Formula	Symmetry	Theory	Remark	Energy of mixing from Ta2Nb3Ni and Ta2Mn3Ni in the R-3m structure [meV/atom]
Ta4MnNb5Ni2	C2/m	BEEF-vdW	doubtful: it includes the strain energy of another functional's geometry	20.27